Ta2WMoC4 (Amm2), +3% biaxial strain in the (010) plane / RPBE / density of states within about 0.2 eV of the Fermi energy 0.629 states/eV per atom
VSnS4 (Cmmm), under 2 GPa pressure / PBEsol / density of states within about 0.2 eV of the Fermi energy 0.383 states/eV per atom / degree of spin polarisation around E_F 63.57 % / maximum atom-resolved spin moment 1.062 μB